{"formula": "wurtzite AlN", "sg": "P63mc", "case": "Mg on Al's site next to O on N's site, charge +1, spin 1/2, about Cs symmetry", "xc": "r²SCAN on HSE06 geometries", "total spin-up minus spin-down population of the Al atoms [electrons]": -0.01, "total spin-up minus spin-down population of the Mg atoms [electrons]": 0.02, "total spin-up minus spin-down population of the N atoms [electrons]": 0.99, "total spin-up minus spin-down population of the O atoms [electrons]": 0.00}
{"formula": "alpha-Al2O3", "sg": "R-3c", "case": "(Ca_Al–Cu_i) defect complex, net charge +2, spin quantum number 1, approx. C1 local symmetry", "xc": "r²SCAN on HSE06 geometries", "total spin-up minus spin-down population of the Al atoms [electrons]": -0.01, "total spin-up minus spin-down population of the Ca atoms [electrons]": 0.00, "total spin-up minus spin-down population of the Cu atoms [electrons]": 0.95, "total spin-up minus spin-down population of the O atoms [electrons]": 1.06}
{"formula": "anatase TiO2", "sg": "I41/amd", "case": "Al on Ti's site next to N on O's site, charge +1, spin 1/2, about Cs symmetry", "xc": "HSE06 hybrid DFT", "total spin-up minus spin-down population of the Al atoms [electrons]": 0.00, "total spin-up minus spin-down population of the N atoms [electrons]": 0.64, "total spin-up minus spin-down population of the O atoms [electrons]": 0.34, "total spin-up minus spin-down population of the Ti atoms [electrons]": 0.01}
{"formula": "GaN", "case": "(Al_Ga–F_N) defect complex, q = +1, S = 1/2, approximate Cs symmetry", "xc": "DD-PBE0 on HSE06 geometries", "remark": "this charge is never the stable one", "total spin-up minus spin-down population of the Al atoms [electrons]": 0.01, "total spin-up minus spin-down population of the F atoms [electrons]": 0.13, "total spin-up minus spin-down population of the Ga atoms [electrons]": 0.51, "total spin-up minus spin-down population of the N atoms [electrons]": 0.35}
{"formula": "rutile SnO2", "sg": "P42/mnm", "case": "(Al_Sn–Ga_Sn) defect complex, q = -1, S = 1/2, approximate Cs symmetry", "xc": "PBEsol on HSE06 geometries", "total spin-up minus spin-down population of the Al atoms [electrons]": -0.01, "total spin-up minus spin-down population of the Ga atoms [electrons]": -0.01, "total spin-up minus spin-down population of the O atoms [electrons]": 1.03, "total spin-up minus spin-down population of the Sn atoms [electrons]": -0.02}
{"formula": "h-BN", "case": "(Al_B–Be_B) defect complex, charge state 0, total spin S = 1/2, near-C1 symmetry, experimental lattice constants", "xc": "HSE06 hybrid DFT", "total spin-up minus spin-down population of the Al atoms [electrons]": 0.01, "total spin-up minus spin-down population of the B atoms [electrons]": 0.01, "total spin-up minus spin-down population of the Be atoms [electrons]": 0.01, "total spin-up minus spin-down population of the N atoms [electrons]": 0.97}
{"formula": "monoclinic Ga2O3", "case": "(Al_Ga–Be_Ga) defect complex, charge +1, spin 1, on the Ga site with 4 O at a mean 1.84 Å and the Ga site with 6 O at a mean 2.00 Å, about C1 symmetry", "xc": "DD-PBE0 on HSE06 geometries", "total spin-up minus spin-down population of the Al atoms [electrons]": 0.00, "total spin-up minus spin-down population of the Be atoms [electrons]": -0.01, "total spin-up minus spin-down population of the Ga atoms [electrons]": -0.04, "total spin-up minus spin-down population of the O atoms [electrons]": 2.05}
{"formula": "monoclinic HfO2", "case": "(Al_Hf–Nb_Hf) defect complex, spin-1/2 center with charge -1 and roughly C1 symmetry", "xc": "DD-PBE0 on HSE06 geometries", "total spin-up minus spin-down population of the Al atoms [electrons]": 0.00, "total spin-up minus spin-down population of the Hf atoms [electrons]": 0.04, "total spin-up minus spin-down population of the Nb atoms [electrons]": 0.75, "total spin-up minus spin-down population of the O atoms [electrons]": 0.20}
{"formula": "ZrSiO4", "sg": "I41/amd", "case": "(Al_Si–Al_Si) defect complex, q = -1, S = 1/2, approximate Cs symmetry", "xc": "DD-PBE0 on HSE06 geometries", "remark": "this charge is never the stable one", "total spin-up minus spin-down population of the Al atoms [electrons]": -0.01, "total spin-up minus spin-down population of the O atoms [electrons]": 1.03, "total spin-up minus spin-down population of the Si atoms [electrons]": 0.00, "total spin-up minus spin-down population of the Zr atoms [electrons]": -0.02}
{"formula": "β-Si3N4", "case": "(Al_Si–Ti_Si) defect complex, spin-1/2 center with charge 0 and roughly C1 symmetry", "xc": "DD-PBE0 on HSE06 geometries", "total spin-up minus spin-down population of the Al atoms [electrons]": 0.00, "total spin-up minus spin-down population of the N atoms [electrons]": 1.00, "total spin-up minus spin-down population of the Si atoms [electrons]": 0.00, "total spin-up minus spin-down population of the Ti atoms [electrons]": 0.00}
{"formula": "rutile GeO2", "case": "(Al_Ge–Al_Ge) defect complex, defect charge 0, total spin 1, approximate point group Cs", "xc": "r²SCAN on HSE06 geometries", "total spin-up minus spin-down population of the Al atoms [electrons]": -0.02, "total spin-up minus spin-down population of the Ge atoms [electrons]": -0.05, "total spin-up minus spin-down population of the O atoms [electrons]": 2.07}
{"formula": "zircon-type HfSiO4", "case": "(Al_Si–P_Si) defect complex, q = +1, S = 1/2, approximate Cs symmetry", "xc": "HSE06 hybrid DFT", "total spin-up minus spin-down population of the Al atoms [electrons]": -0.01, "total spin-up minus spin-down population of the Hf atoms [electrons]": -0.02, "total spin-up minus spin-down population of the O atoms [electrons]": 1.03, "total spin-up minus spin-down population of the P atoms [electrons]": 0.00, "total spin-up minus spin-down population of the Si atoms [electrons]": 0.00}